Relaxed structures from a DFT study of Be on Si's site at the C core of the 90° Shockley partial in SiC (F-43m)

They can include metastable forms and reference structures, such as a clean host or a free molecule. Learned potentials proposed many of the starting structures, and made any amorphous part.

The defect in the dipole's cell (BeC288Si287, net moment 2 μB), relaxed in r2SCAN:
576
Lattice="15.0888 -15.1411 0.0158 16.9147 15.1411 -0.0209 0 0 12.3218" pbc="T T T"
C 12.055 -10.414 0.009
C 17.397 -10.404 0.009
C 8.441 -7.883 0.018
C 13.818 -7.881 0.008
Si 15.591 -7.242 0.006
C 15.641 -5.358 0.006
C 20.929 -5.379 0.004
Si 22.699 -4.785 0.021
Si 6.603 -4.701 0.011
C 22.754 -2.9 0.023
C 27.847 -2.916 0.007
C 6.527 -2.806 0.006
C 12.192 -2.824 0.003
C 17.537 -2.845 0
Si 2.877 -2.199 0.009
Si 14.035 -2.202 0
C 2.625 -0.31 0.026
C 14.286 -0.312 0.006
Si 0.811 0.325 0
Si 6.047 0.368 0.021
C 16.275 2.213 -0.002
C 27.269 2.158 0.005
Si 18.079 2.842 -0.006
Si 29.045 2.833 -0.008
Si 12.824 2.901 -0.001
C 18.152 4.734 0
C 23.548 4.681 0.029
C 12.865 4.765 0.005
Si 25.353 5.33 0.004
Si 14.629 5.379 0.002
Si 19.95 5.354 0.004
C 9.341 7.243 -0.004
C 14.636 7.256 0.005
C 19.966 7.253 0.002
Si 11.104 7.854 0.019
Si 16.401 7.888 -0.001
Si 21.757 7.885 0.007
C 11.082 9.716 0.047
C 16.364 9.775 -0.005
C 21.732 9.788 -0.004
Si 12.828 10.357 0.005
Si 18.129 10.408 -0.008
C 18.034 12.298 -0.016
Si 14.472 12.909 -0.018
Si 10.924 0.502 0.124
Si 23.544 2.755 0.065
Si 24.523 -2.323 0.17
C 25.058 -0.5 0.606
Si 8.8 0.511 1.18
C 26.592 -0.493 1.315
C 13.054 -12.935 1.545
Si 14.815 -12.291 1.548
C 14.739 -10.405 1.547
C 20.031 -10.367 1.529
Si 16.504 -9.768 1.545
C 11.129 -7.887 1.549
C 21.778 -7.881 1.538
Si 12.93 -7.255 1.546
Si 23.547 -7.291 1.549
Si 18.259 -7.249 1.541
C 12.966 -5.352 1.549
C 18.292 -5.368 1.542
C 7.551 -5.3 1.548
Si 20.065 -4.754 1.544
Si 9.371 -4.669 1.51
Si 14.773 -4.731 1.545
C 20.149 -2.869 1.539
C 14.877 -2.835 1.549
C 9.408 -2.734 1.454
Si 11.335 -2.161 1.527
Si 16.696 -2.208 1.538
C 22.171 -0.382 1.488
C 16.933 -0.318 1.526
Si 18.76 0.31 1.497
Si 30.175 0.315 1.509
C 3.262 2.227 1.533
C 13.643 2.223 1.541
C 18.958 2.199 1.528
C 8.448 2.319 1.468
Si 20.794 2.803 1.533
Si 4.98 2.909 1.514
Si 15.425 2.852 1.54
Si 10.201 2.951 1.527
C 15.493 4.738 1.542
C 20.845 4.709 1.542
C 26.244 4.666 1.539
C 10.219 4.796 1.538
Si 6.695 5.406 1.508
Si 11.989 5.384 1.544
Si 17.275 5.369 1.54
C 17.29 7.26 1.54
C 22.666 7.251 1.55
Si 13.748 7.875 1.547
Si 19.071 7.89 1.54
C 13.715 9.75 1.548
C 19.042 9.787 1.536
Si 15.464 10.396 1.536
Si 20.822 10.427 1.535
C 15.373 12.281 1.523
Si 17.111 12.93 1.522
C 16.894 14.82 1.516
Si 11.134 -9.803 1.551
C 16.491 -7.883 1.551
Si 7.546 -7.236 1.559
C 23.543 -5.444 1.558
Si 25.292 -4.836 1.625
C 3.827 -2.815 1.555
Si 21.923 -2.273 1.553
Si 26.966 -2.328 1.554
Si 5.611 -2.152 1.567
C 5.337 -0.262 1.61
C 11.736 -0.297 1.588
Si 3.475 0.345 1.561
Si 13.496 0.334 1.557
Si 26.27 2.728 1.551
Si 22.654 5.327 1.567
C 11.989 7.244 1.556
C 25.265 -2.994 1.715
C 24.383 2.107 1.656
Si 23.92 0.232 1.868
C 9.088 -0.278 2.912
Si 8.598 -2.114 3.028
C 29.282 -0.336 3.01
Si 21.339 0.267 3.018
Si 27.403 0.266 2.963
Si 7.578 2.954 3.017
C 7.58 4.802 3.043
C 15.717 -12.926 3.088
Si 17.463 -12.281 3.091
C 12.051 -10.422 3.089
C 17.396 -10.402 3.085
Si 13.836 -9.78 3.089
Si 19.147 -9.757 3.08
C 8.442 -7.885 3.097
C 13.822 -7.886 3.088
C 19.133 -7.888 3.081
Si 15.606 -7.255 3.093
Si 20.893 -7.272 3.08
Si 10.24 -7.235 3.086
C 15.644 -5.364 3.086
C 20.904 -5.416 3.084
C 10.257 -5.304 3.074
Si 22.668 -4.845 3.092
Si 12.085 -4.71 3.089
Si 17.43 -4.738 3.084
Si 6.654 -4.646 3.094
C 22.677 -3.019 3.089
C 27.85 -2.902 3.101
C 12.162 -2.805 3.096
C 17.534 -2.848 3.08
C 6.648 -2.673 3.092
Si 2.869 -2.201 3.088
Si 14.025 -2.196 3.091
Si 19.324 -2.226 3.077
C 2.63 -0.31 3.087
C 14.287 -0.308 3.108
C 19.544 -0.335 3.056
Si 0.823 0.326 3.07
Si 16.103 0.323 3.083
Si 10.866 0.353 3.097
C 11.013 2.24 3.062
C 16.281 2.212 3.077
C 21.657 2.156 3.096
C 27.245 2.163 3.064
C 5.826 2.347 3.066
Si 18.086 2.84 3.073
Si 29.034 2.822 3.06
Si 12.79 2.859 3.077
C 12.845 4.737 3.083
C 18.157 4.735 3.078
C 23.545 4.681 3.128
Si 25.354 5.326 3.087
Si 9.342 5.404 3.074
Si 14.619 5.365 3.082
Si 19.956 5.357 3.082
C 14.629 7.246 3.085
C 9.34 7.254 3.082
C 19.976 7.264 3.08
Si 11.108 7.85 3.101
Si 16.397 7.883 3.08
Si 21.772 7.902 3.085
C 11.092 9.701 3.129
C 16.361 9.771 3.076
C 21.763 9.827 3.075
Si 12.828 10.36 3.094
Si 18.125 10.406 3.073
C 18.029 12.295 3.064
Si 14.467 12.918 3.055
Si 6.001 0.503 3.2
Si 23.533 2.756 3.185
Si 24.357 -2.347 3.267
C 23.844 -0.514 3.731
Si 8.117 0.517 4.267
C 22.304 -0.502 4.404
C 26.736 -0.38 4.547
C 13.04 -12.938 4.622
Si 14.809 -12.295 4.628
C 14.735 -10.409 4.628
C 20.031 -10.364 4.629
Si 11.152 -9.781 4.632
Si 16.504 -9.77 4.631
C 11.141 -7.873 4.625
C 16.488 -7.887 4.625
C 21.781 -7.879 4.62
Si 12.941 -7.251 4.634
Si 18.256 -7.256 4.627
Si 23.546 -7.281 4.637
Si 7.545 -7.237 4.638
C 12.972 -5.352 4.625
C 18.287 -5.376 4.624
C 23.546 -5.428 4.644
C 7.55 -5.303 4.634
Si 20.058 -4.768 4.624
Si 9.368 -4.671 4.627
Si 14.779 -4.736 4.633
C 20.135 -2.893 4.621
C 3.812 -2.831 4.623
C 14.883 -2.84 4.625
C 9.402 -2.736 4.623
Si 21.905 -2.33 4.611
Si 26.961 -2.271 4.631
Si 5.582 -2.155 4.628
Si 16.697 -2.208 4.623
C 16.933 -0.318 4.62
Si 3.422 0.342 4.641
Si 13.441 0.342 4.646
Si 18.739 0.314 4.602
Si 30.154 0.312 4.57
C 3.257 2.228 4.619
C 13.633 2.224 4.62
C 18.946 2.205 4.616
C 8.437 2.321 4.553
Si 15.423 2.848 4.617
Si 20.774 2.818 4.621
Si 26.341 2.808 4.637
Si 4.977 2.914 4.621
Si 10.194 2.909 4.598
C 15.492 4.736 4.621
C 20.838 4.719 4.627
C 26.28 4.711 4.622
C 10.215 4.77 4.609
Si 22.648 5.338 4.649
Si 6.696 5.405 4.595
Si 11.984 5.374 4.626
Si 17.275 5.365 4.619
C 11.987 7.237 4.638
C 17.289 7.256 4.619
C 22.664 7.258 4.63
Si 13.748 7.869 4.626
Si 19.07 7.885 4.62
C 13.717 9.742 4.627
C 19.038 9.78 4.613
Si 15.463 10.397 4.615
Si 20.817 10.418 4.614
C 15.372 12.286 4.601
Si 17.112 12.932 4.601
C 16.893 14.823 4.582
Si 25.301 -4.825 4.683
C 25.279 -2.974 4.739
Si 11.298 -2.162 4.653
C 5.183 -0.286 4.678
C 11.573 -0.271 4.693
C 24.557 2.141 4.741
Si 24.989 0.259 4.953
C 7.826 -0.287 5.981
Si 21.511 0.258 6.048
Si 8.325 -2.149 6.101
C 19.631 -0.338 6.102
C 29.364 -0.339 6.125
Si 27.569 0.265 6.081
C 21.688 2.157 6.137
C 5.874 2.257 6.145
Si 7.584 2.941 6.105
C 7.578 4.791 6.129
Si 9.343 5.391 6.148
C 18.034 12.298 6.145
Si 14.472 12.909 6.143
C 15.711 -12.927 6.169
Si 17.456 -12.276 6.171
C 12.055 -10.415 6.171
C 17.395 -10.402 6.168
Si 13.84 -9.773 6.176
Si 19.14 -9.736 6.163
C 8.442 -7.883 6.178
C 13.825 -7.883 6.171
C 19.142 -7.868 6.163
Si 15.621 -7.263 6.199
Si 20.901 -7.253 6.161
Si 10.246 -7.245 6.169
C 15.645 -5.365 6.17
C 20.929 -5.38 6.167
C 10.273 -5.329 6.154
Si 22.698 -4.786 6.183
Si 6.604 -4.701 6.173
Si 12.099 -4.724 6.171
Si 17.429 -4.74 6.17
C 22.754 -2.9 6.184
C 27.847 -2.916 6.167
C 6.528 -2.806 6.167
C 12.193 -2.824 6.163
C 17.537 -2.845 6.162
Si 2.877 -2.198 6.171
Si 14.035 -2.204 6.168
Si 19.334 -2.224 6.154
C 2.625 -0.31 6.187
C 14.286 -0.313 6.165
Si 0.811 0.327 6.161
Si 16.092 0.322 6.153
Si 6.047 0.368 6.183
C 16.275 2.212 6.158
C 27.269 2.158 6.166
C 11.065 2.344 6.154
Si 18.079 2.842 6.155
Si 23.544 2.756 6.226
Si 29.046 2.834 6.155
Si 12.824 2.901 6.16
C 18.152 4.734 6.161
C 23.548 4.682 6.189
C 12.864 4.765 6.166
Si 25.353 5.33 6.166
Si 14.629 5.379 6.163
Si 19.95 5.354 6.165
C 9.341 7.243 6.157
C 14.636 7.256 6.166
C 19.966 7.253 6.163
Si 11.104 7.854 6.18
Si 16.401 7.888 6.16
Si 21.757 7.885 6.168
C 11.083 9.716 6.207
C 16.364 9.775 6.156
C 21.732 9.788 6.157
Si 12.828 10.356 6.166
Si 18.129 10.408 6.153
Si 24.523 -2.323 6.331
Si 10.925 0.502 6.285
C 25.058 -0.5 6.766
Si 8.799 0.511 7.343
C 26.592 -0.494 7.476
C 9.408 -2.734 7.615
C 22.171 -0.382 7.649
C 8.447 2.319 7.629
C 13.055 -12.936 7.707
Si 14.815 -12.283 7.711
C 14.739 -10.406 7.709
C 20.03 -10.366 7.692
Si 11.136 -9.802 7.717
Si 16.497 -9.733 7.71
C 11.129 -7.887 7.707
C 16.497 -7.888 7.708
C 21.778 -7.881 7.698
Si 12.953 -7.265 7.737
Si 18.225 -7.255 7.706
Si 23.545 -7.291 7.71
Si 7.547 -7.236 7.721
C 12.97 -5.355 7.712
C 18.293 -5.369 7.704
C 23.543 -5.445 7.719
C 7.551 -5.3 7.709
Si 20.058 -4.757 7.706
Si 9.371 -4.67 7.673
Si 14.79 -4.749 7.734
C 20.15 -2.869 7.7
C 3.827 -2.815 7.716
C 14.877 -2.835 7.707
Si 21.922 -2.274 7.714
Si 26.966 -2.328 7.715
Si 5.611 -2.152 7.729
Si 11.336 -2.161 7.69
Si 16.695 -2.21 7.704
C 11.736 -0.297 7.749
C 16.933 -0.317 7.686
Si 3.475 0.348 7.722
Si 13.497 0.333 7.718
Si 18.76 0.31 7.659
Si 30.176 0.316 7.671
C 3.262 2.228 7.692
C 13.643 2.223 7.701
C 18.958 2.2 7.689
Si 26.27 2.728 7.713
Si 20.794 2.804 7.694
Si 4.978 2.911 7.676
Si 15.425 2.852 7.701
Si 10.201 2.951 7.689
C 15.494 4.738 7.703
C 20.845 4.709 7.703
C 26.243 4.665 7.7
C 10.219 4.796 7.699
Si 22.654 5.327 7.728
Si 6.693 5.407 7.669
Si 11.989 5.384 7.705
Si 17.275 5.369 7.701
C 11.989 7.244 7.717
C 17.29 7.26 7.701
C 22.667 7.251 7.71
Si 13.748 7.875 7.707
Si 19.072 7.89 7.701
C 13.715 9.75 7.709
C 19.042 9.787 7.696
Si 15.464 10.396 7.697
Si 20.822 10.427 7.696
C 15.373 12.281 7.684
Si 17.111 12.931 7.683
C 16.894 14.82 7.677
Si 25.291 -4.836 7.786
C 5.337 -0.262 7.772
C 24.383 2.107 7.817
C 25.265 -2.994 7.875
Si 23.92 0.232 8.029
Be 15.507 -7.181 9.065
C 9.09 -0.278 9.073
Si 27.403 0.266 9.123
C 15.716 -12.927 9.248
Si 17.461 -12.279 9.248
C 12.051 -10.427 9.25
C 17.395 -10.404 9.243
Si 19.141 -9.753 9.241
Si 13.84 -9.746 9.244
C 19.134 -7.886 9.238
Si 20.89 -7.271 9.237
Si 10.243 -7.238 9.247
C 20.905 -5.415 9.245
C 10.258 -5.304 9.234
Si 17.402 -4.751 9.239
Si 12.09 -4.713 9.249
C 22.677 -3.019 9.25
C 17.539 -2.846 9.241
Si 2.869 -2.2 9.249
Si 19.321 -2.226 9.237
Si 8.599 -2.114 9.189
C 2.629 -0.309 9.247
C 19.546 -0.334 9.217
C 29.282 -0.337 9.17
Si 0.822 0.327 9.23
Si 16.103 0.323 9.244
Si 21.339 0.268 9.179
C 11.014 2.24 9.223
C 16.282 2.213 9.238
C 27.243 2.161 9.225
C 5.825 2.348 9.227
Si 18.086 2.841 9.234
Si 29.033 2.825 9.22
Si 12.791 2.859 9.238
Si 7.578 2.955 9.178
C 12.845 4.737 9.244
C 18.158 4.736 9.239
C 7.58 4.803 9.204
Si 25.354 5.326 9.248
Si 9.342 5.404 9.235
Si 14.619 5.365 9.243
Si 19.956 5.357 9.243
C 14.629 7.246 9.246
C 9.339 7.254 9.243
C 19.976 7.264 9.241
Si 16.397 7.883 9.241
Si 21.772 7.901 9.246
C 16.361 9.771 9.237
C 21.763 9.827 9.236
Si 18.125 10.406 9.234
C 18.028 12.295 9.225
Si 14.467 12.918 9.216
C 8.441 -7.886 9.258
C 13.823 -7.893 9.255
C 15.654 -5.362 9.253
Si 22.667 -4.845 9.252
Si 6.655 -4.646 9.255
C 27.85 -2.903 9.262
C 12.163 -2.805 9.257
C 6.647 -2.673 9.253
Si 14.029 -2.199 9.253
C 14.287 -0.307 9.269
Si 10.867 0.353 9.258
C 21.657 2.156 9.257
Si 23.533 2.756 9.346
C 23.545 4.68 9.289
Si 11.107 7.85 9.262
C 11.092 9.7 9.29
Si 12.827 10.36 9.255
Si 24.357 -2.347 9.428
Si 6.002 0.504 9.361
C 23.845 -0.514 9.892
Si 8.117 0.516 10.427
C 22.305 -0.502 10.565
C 26.736 -0.381 10.708
Si 30.153 0.312 10.73
C 8.437 2.321 10.714
C 16.892 14.823 10.743
C 13.038 -12.94 10.782
Si 14.805 -12.295 10.785
C 14.731 -10.413 10.787
C 20.03 -10.364 10.789
Si 11.154 -9.778 10.786
Si 16.494 -9.784 10.773
C 11.138 -7.872 10.789
C 21.779 -7.878 10.78
Si 12.957 -7.256 10.757
Si 23.546 -7.281 10.797
Si 7.546 -7.237 10.798
Si 18.263 -7.241 10.766
C 12.972 -5.352 10.784
C 18.289 -5.37 10.782
C 23.545 -5.428 10.805
C 7.55 -5.304 10.794
Si 20.056 -4.765 10.781
Si 25.301 -4.825 10.844
Si 9.369 -4.672 10.785
Si 14.789 -4.749 10.757
C 20.137 -2.891 10.781
C 3.811 -2.832 10.784
C 14.881 -2.839 10.79
C 9.402 -2.736 10.784
Si 21.906 -2.329 10.771
Si 26.961 -2.271 10.792
Si 5.581 -2.155 10.788
Si 11.299 -2.162 10.812
Si 16.695 -2.21 10.778
C 5.182 -0.286 10.839
C 16.933 -0.318 10.781
Si 3.421 0.342 10.801
Si 13.442 0.341 10.807
Si 18.739 0.314 10.762
C 3.256 2.228 10.779
C 13.633 2.224 10.782
C 18.946 2.205 10.777
Si 15.423 2.849 10.778
Si 20.774 2.818 10.781
Si 26.34 2.808 10.797
Si 4.976 2.915 10.781
Si 10.195 2.908 10.759
C 15.492 4.736 10.782
C 20.838 4.72 10.788
C 26.279 4.71 10.783
C 10.215 4.769 10.77
Si 22.647 5.338 10.81
Si 6.695 5.406 10.755
Si 11.984 5.374 10.786
Si 17.275 5.365 10.78
C 11.987 7.237 10.799
C 17.289 7.256 10.78
C 22.663 7.257 10.791
Si 13.748 7.869 10.787
Si 19.07 7.885 10.781
C 13.717 9.742 10.788
C 19.038 9.78 10.774
Si 15.463 10.397 10.776
Si 20.817 10.418 10.775
C 15.372 12.286 10.762
Si 17.111 12.932 10.762
C 16.556 -7.936 10.908
C 25.279 -2.974 10.9
C 11.574 -0.271 10.854
C 24.557 2.141 10.902
Si 24.989 0.259 11.114
C 7.825 -0.287 12.141
Si 21.512 0.259 12.208
Si 27.568 0.265 12.242
C 15.71 -12.928 12.329
Si 17.457 -12.286 12.331
Si 13.839 -9.773 12.327
Si 19.144 -9.739 12.32
C 19.142 -7.869 12.325
Si 20.908 -7.25 12.321
Si 10.245 -7.245 12.323
C 10.272 -5.329 12.314
Si 12.097 -4.723 12.318
Si 17.429 -4.738 12.321
Si 19.334 -2.223 12.312
Si 8.325 -2.149 12.261
C 19.631 -0.338 12.263
C 29.364 -0.34 12.286
Si 16.091 0.323 12.313
C 21.688 2.157 12.298
C 5.874 2.257 12.306
C 11.065 2.344 12.315
Si 7.585 2.94 12.266
C 7.579 4.791 12.289
Si 9.343 5.391 12.309
